First-principles data

r2SCAN gives ordered BaSn₀.₇₅Ge₂.₂₅ [Cm] (under uniaxial strain of +0.8% in the [001] direction) a volume of 26.8 Å3/atom.